Calculated properties

We ran ωB97M-V//ωB97X-D3(BJ) on gaseous Zr(SiH3)(NMe2)2 (name: bis(dimethylamido)(silyl)zirconium) (remark: not checked against measurements) and found that its adiabatic electron affinity is 0.57 eV. We ran CCSD(T)//ωB97X-D3(BJ) on the gas-phase dissociative ionization e⁻ + LaCl3(NHMe2) → LaCl3 + HNMe2⁺ + 2 e⁻ (remark: not checked against measurements) and found that its thermochemical threshold energy at 0 K is 9.77 eV. When the S-C pair (S$_\text{C}$–C$_\text{i}$) in 4H-silicon carbide (quasi-cubic (k) C site, total magnetic moment 1 μB for q = +3 and 0 μB for q = +2, metastable configuration for q = +2) is calculated with r²SCAN (remark: the pair isn't bound at some charges; other motions may carry the capture; such barriers missed their lab check, and real ones can be far lower), the Marcus capture barrier (electron capture at charge +3) is 0.81 eV. When cubic NbN (niobium mononitride) (Fm$\bar{3}$m, cubic) (stretched along [211], otherwise unconstrained) is calculated with r²SCAN (remark: in r2SCAN the structure is unstable, or nearly so, even before it's strained), the distance between the Nb-N neighbours that the load stretches most (at 0% tensile strain) is 2.206 Å, the distance between the Nb-N neighbours that the load stretches most (at 1% tensile strain) is 2.210 Å, the distance between the Nb-N neighbours that the load stretches most (at 2.5% tensile strain) is 2.219 Å, the distance between the Nb-N neighbours that the load stretches most (at 5% tensile strain) is 2.237 Å, the distance between the Nb-N neighbours that the load stretches most (at 7.5% tensile strain) is 2.257 Å and the distance between the Nb-N neighbours that the load stretches most (at 10% tensile strain) is 2.275 Å. When monoclinic Hf$_{0.5}$Zr$_{0.5}$O$_2$ (P21/c) alloyed with Y and V at 9.38% and 9.38% of the metal sites, respectively (zero stress, one Hf$_{13}$Zr$_{13}$Y$_3$V$_3$O$_{64}$ special quasirandom structure (SQS)) is calculated with HSE (remark: not checked against measurements), the mean optical permittivity is 4.51. We ran r2SCAN ΔSCF on r2SCAN+rVV10 geometries on an O atom (bonded to C; one of 2 alike) of intact adsorbed CoCp(CO)2 on bare Al(111) (coverage 0.91 per nm²) (remark: its lab check passed, but had no case like this; partly dissociated, with a bond stretched by over 18%) and found that its core-level O 1s binding energy (from the Fermi level, calibrated to one measured line) is 532.51 eV. We ran rev-vdW-DF2//r2SCAN+rVV10 on the reaction H2S(g) → S(surface) + H2(g) on S/Mo(211) with 2.1 S atoms nm⁻² adsorbed on the originally clean surface (periodic surface cell, 0.97 nm² in area) (remark: r2SCAN+rVV10 missed its lab check; r2SCAN+rVV10's magnetism here may be an artefact) and found that its mean reaction energy (from zero up to this coverage) is -2.82 eV. When InGaZnO4 (R3m) with Zr on 4% of the Zn sites (4.9×10²⁰ cm⁻³) (crystal with Ga and Zn in separate layers, periodic array of neutral dopants, at the undoped r2SCAN lattice, no spin-orbit coupling) is calculated with LAK on r2SCAN geometries (remark: not checked against measurements), the Fermi level above the conduction band edge (undoped host with as many electrons in jellium) is 1.109 eV.